Calculated properties

Co<sub>2</sub>NiGa<sub>3</sub> (110) surface (P4/mmm), 7.9 Å film | GGA-PBEsol | density of states within about 0.2 eV of the Fermi energy: 0.691 states/eV per atom | spin polarisation in the vicinity of the Fermi level: -10.87 % | maximum atom-resolved spin moment: 0.595 Bohr magnetons